ScHf3N4 (Pm-3m), C in an interstitial position / r2SCAN meta-GGA (remark: with one N atom pushed out of its site, sensitive to the k-mesh) / binding energy of one added C atom: -4.20 eV
Sc3RhO (Cmcm), C in an interstitial position / r2SCAN meta-GGA / binding energy of one added C atom: -0.13 eV / volume that one added C atom takes up: 6.2 Å³ / change of the cell's net moment with one C atom added: 0.00 μB
La3PbSn6 (Cmmm), C in an interstitial position / r2SCAN meta-GGA / binding energy of one added C atom: -2.38 eV / volume that one added C atom takes up: 8.9 Å³ / change of the cell's net moment with one C atom added: 0.00 μB
L12 Cu3Ag (Pm-3m), interstitial C / r2SCAN meta-GGA / binding energy of one added C atom: -1.90 eV / volume that one added C atom takes up: 7.6 Å³ / change of the cell's net moment with one C atom added: 0.00 μB
Fe2Pt (I41/amd), C in an interstitial position / r2SCAN meta-GGA / binding energy of one added C atom: -1.15 eV / volume that one added C atom takes up: 2.9 Å³ / change of the cell's net moment with one C atom added: -1.77 μB
ScSi3 (Cmcm), C in an interstitial position / r2SCAN meta-GGA (remark: with one Si atom pushed out of its site, with the framework broken) / binding energy of one added C atom: -1.42 eV
PdGe64 (R-3m), interstitial C / r2SCAN meta-GGA / binding energy of one added C atom: -3.77 eV / volume that one added C atom takes up: 16.5 Å³ / change of the cell's net moment with one C atom added: 0.00 μB
ScZr3N (Pm-3m), C in an interstitial position / r2SCAN meta-GGA / binding energy of one added C atom: 1.61 eV / volume that one added C atom takes up: 5.3 Å³ / change of the cell's net moment with one C atom added: 0.00 μB
HfTi2N2 (Immm), interstitial C / r2SCAN meta-GGA / binding energy of one added C atom: 1.41 eV / volume that one added C atom takes up: -0.1 Å³ / change of the cell's net moment with one C atom added: 0.00 μB
Li5Sr2Pd5 (Pmmm), C in an interstitial position / r2SCAN meta-GGA / binding energy of one added C atom: -1.92 eV / volume that one added C atom takes up: 22.4 Å³ / change of the cell's net moment with one C atom added: 0.00 μB
Ta2V3C4 (C2/m), C interstitial / r2SCAN meta-GGA / binding energy of one added C atom: 0.42 eV / volume that one added C atom takes up: 5.1 Å³ / change of the cell's net moment with one C atom added: 0.00 μB
SrRh2B2 (Fddd), C in an interstitial position / r2SCAN meta-GGA / binding energy of one added C atom: -1.66 eV / volume that one added C atom takes up: 9.0 Å³ / change of the cell's net moment with one C atom added: 0.00 μB
NbGeSb (P4/nmm), C in an interstitial position / r2SCAN meta-GGA / binding energy of one added C atom: -2.99 eV / volume that one added C atom takes up: 13.5 Å³ / change of the cell's net moment with one C atom added: 0.00 μB
Co3Pt5 (Cmmm), C in an interstitial position / r2SCAN meta-GGA / binding energy of one added C atom: -1.86 eV / volume that one added C atom takes up: 4.9 Å³ / change of the cell's net moment with one C atom added: -1.25 μB
Pd15InBi4 (P4/mmm), C in an interstitial position / r2SCAN meta-GGA / binding energy of one added C atom: -2.07 eV / volume that one added C atom takes up: 10.9 Å³ / change of the cell's net moment with one C atom added: 0.00 μB
TiVC (I-42d), C interstitial / r2SCAN meta-GGA / binding energy of one added C atom: 0.76 eV / volume that one added C atom takes up: 1.7 Å³ / change of the cell's net moment with one C atom added: 0.00 μB